First-principles data

formula; space group; case; method; result
Na₃ClBr₂; P3̄m1; -; DFT-LDA; calculated direct gap Eg,dir 4.251 eV
Al₃N₂As; P3m1; constrained to the Al₃N₂P lattice; r²SCAN; calculated bandgap energy 0.00 eV